Simulation summary

| formula | case | theory | remark | result |
|---|---|---|---|---|
| clean W(110) | reaction C11H26NSi* + H2O → C11H27NOSi + H* at a full inhibitor layer of (dimethylamino)dimethyl(octyl)silane (bound by SiMe2(nOct)(NMe2) → SiC11H26N* + CH3*; 1.3 per nm²), 1.48 nm² cell, gas at 10 Pa | transition-state theory on optB88-vdW//r2SCAN+rVV10 | r2SCAN+rVV10 missed its lab check on layers' densities and losses; crowded by its periodic images; the reference surface relaxed to a lower form | log10 of the reverse rate constant in s⁻¹ at 250 °C -7.8; log10 of the reactive uptake coefficient at 250 °C -14.0 |
| non-crystalline SiO₂ with 4.1 surface OH groups per square nanometer | reaction O-[C3H9Si]* + Ni(dmap)2 → O-Ni(dmap)* + [C3H9Si]dmap (Ni(dmap)2 = bis(1-dimethylamino-2-propoxo)nickel) at a full inhibitor layer of (dimethylamino)trimethylsilane (bound by SiMe3(NMe2) + H* → SiC3H9* + C2H7N; 2.8 per nm²), 1.45 nm² cell, gas at 10 Pa | transition-state theory on rev-vdW-DF2//r2SCAN+rVV10 | not checked against measurements; a higher saddle may lie on the way; one patch of a glass that a learned potential made; the slab has a lower form; with estimated vibrations | log10 of the reverse rate constant in s⁻¹ at 250 °C 5.8; log10 of the reactive uptake coefficient at 250 °C -33.2 |
| amorphous Al2O3 with 7.2 OH per nm², carrying the product of O-H* + Ru(EtCp)(dmpd) → O-Ru(EtCp)* + Hdmpd | reaction Ru(EtCp)* + H2 → RuH(EtCp)* + H* (with that H on an atom that held the fragment), 1.11 nm² cell, gas at 10 Pa | transition-state theory on ωB97M-V//r2SCAN+rVV10 | not checked against measurements; one patch of a glass that a learned potential made; the slab has a lower form | log10 of the reverse rate constant in s⁻¹ at 250 °C 6.8 |
| clean Cu(111) | reaction Mo(PhEt)2 → C16H19Mo* + H* (by C-H scission; Mo(PhEt)2 = bis(ethylbenzene)molybdenum), 1.48 nm² cell, gas at 10 Pa | transition-state theory on optB88-vdW//r2SCAN+rVV10 | r2SCAN+rVV10 missed its lab check on sticking probabilities; the path was followed in a higher electronic state; the saddle may be that of another motion; with estimated vibrations | log10 of the reverse rate constant in s⁻¹ at 250 °C 2.1 |
| non-crystalline HfO₂ with 6.7 surface OH groups per square nanometer | reaction [C6H6O3P]* + HfCl4 → Cl* + [C6H6O3P]HfCl3* at a full inhibitor layer of phenylphosphonic acid (bound by PhPO3H2 + OH* → PC6H5O3* + H* + H2O; 3.3 per nm²), 1.19 nm² cell, gas at 10 Pa | transition-state theory on HSE06-D3(BJ)//r2SCAN+rVV10 | not checked against measurements; from a constrained structure, not a true saddle; in the adsorbed product the ligand only bridges to the surface; one patch of a glass that a learned potential made; the top may be a constrained point on the way into the layer; the top of the way in, as none of the reaction's own was located; with estimated vibrations | log10 of the reverse rate constant in s⁻¹ at 250 °C 5.2 |
| clean Mo(110) | reaction C3H4F3S* → C3H4F3* + S* at a full inhibitor layer of CF3C2H4SH (bound by CF3C2H4SH → C3H4SF3* + ½ H2; 5.9 per nm²), 1.54 nm² cell | transition-state theory on rev-vdW-DF2//r2SCAN+rVV10 | r2SCAN+rVV10 missed its lab check on layers' densities and losses; the products may lie far above their lowest places; the top and products are at different molecules of the layer; with estimated vibrations | log10 of the reverse rate constant in s⁻¹ at 250 °C 4.9 |
| clean TiN(100) | reaction [C6H6N]* + Mo(CO)6 → [C6H6N]Mo(CO)5* + CO at a full inhibitor layer of aniline (bound by aniline → C6H6N* + ½ H2; 4.5 per nm²), less one molecule per cell,, 1.78 nm² cell, gas at 10 Pa | transition-state theory on optB88-vdW//r2SCAN+rVV10 | not checked against measurements; with estimated vibrations | log10 of the reverse rate constant in s⁻¹ at 250 °C 8.5; log10 of the reactive uptake coefficient at 250 °C -14.8 |
| amorphous MoO3 with 4.1 OH per nm² (a model of molybdenum's native oxide), carrying the product of Mo(MeCp)(CO)2(NO) → Mo(MeCp)(CO)(NO)* + CO | reaction Mo(MeCp)(CO)(NO)* + H2 → MoH(MeCp)(CO)(NO)* + H* (with that H on an atom that held the fragment, with further changes of bonds), 1.46 nm² cell, gas at 10 Pa | transition-state theory on rev-vdW-DF2//r2SCAN+rVV10 | not checked against measurements; a spin crossing wasn't calculated; one patch of a glass that a learned potential made; other bonds change too; the precursor's own reaction is doubtful | log10 of the reverse rate constant in s⁻¹ at 250 °C 3.6 |